TiWO5 [#107] (P = 12 GPa) was studied in DFT-r2SCAN, where its lattice parameter a equals 5.116 Å, its c-axis lattice parameter equals 8.529 Å, its theoretical density equals 4.637 g/cm^3, its average distance from each atom to its closest neighbor equals 1.812 Å, its d_min(Ti–first shell) equals 1.800 Å and its maximum first-shell bond length around titanium equals 1.848 Å.
Within DFT-PBE, PbPdCo2O4 [#10] is found to have an E_f of -0.9 eV per atom.
Pt2PAsSe6 [#8] was studied in rev-vdW-DF2, where its E_f equals -0.1 eV per atom.
Within DFT-PBEsol, zirconium germanate [#115] is found to have an electron effective mass m* of 0.26 m_e.
Within PET-OMat-S (machine-learned potential), NaScFe2O4 [#123] is found to have a lowest q = 0 optical phonon frequency ν_opt (minus sign if imaginary) of -168.1 cm⁻¹.
Sr4MoFe3O12 [#123] was studied in PET-OMat-S (machine-learned potential), where its average volume per atom equals 12 Å3/atom.
Pd8Pb3Si [#187] was studied in DFT-PBEsol, where its mean density of states in a window of roughly ±0.4 eV centred on EF equals 0.463 states/eV per atom.
Within HSE03, SnGe2O6 [#21] is found to have a calculated minimum direct energy gap of 4.026 eV.
Within DFT-PBEsol, a 2D form of In3Al2GaO6 (remark: doubtful) is found to have a directional harmonic mean hole mass ⟨1/mh*⟩⁻¹ of 0.994 m_e.
Pb2TiNbO6 [P4/mmm] (+1.5% shear strain between [100] and [001]) was studied in DFT-PBEsol (remark: doubtful: the k-mesh, or the interpolation on it, may be too coarse), where its E(ε) − E(0) equals 0.418 meV per atom and its shearing stress equals 0.786 GPa.
Ge2VSbTe5 [#156] (+1.6% (0001) biaxial strain) was studied in rev-vdW-DF2, where its mean density of states in a window of roughly ±0.2 eV centred on EF equals 0.441 states/eV per atom, its spin polarization around the Fermi energy equals 89.09 %, its largest atomic spin magnetic moment equals 2.123 Bohr magnetons, its E(ε) − E(0) equals 3.402 meV per atom and its average in-plane stress (σxx + σyy)/2 (tensile > 0) equals 1.252 GPa.
KLaHf2O6 [#25] was studied in SevenNet-0 (machine-learned potential), where its K0 equals 144 GPa.
Within DFT-PBEsol, TiTaWSi6 [#3] is found to have an average volume per atom of 14 Å3/atom.
Ti3Pd [#221] was studied in MACE-MPA-0 (machine-learned potential), where its C11 equals 103.4 GPa, its C12 equals 128.8 GPa and its C44 equals 28.26 GPa.
CoNi2Pd [#156] (at the lattice parameters of CoNi2Cu) was studied in DFT (LDA), where its mean density of states in a window of roughly ±0.2 eV centred on EF equals 1.266 states/eV per atom, its average band velocity magnitude at EF equals 2.800 10⁵ m/s, its spin polarization around the Fermi energy equals -72.56 % and its largest atomic spin magnetic moment equals 1.760 Bohr magnetons.
calcite-type indium borate was studied in mBJ, where its calculated minimum direct energy gap equals 5.388 eV.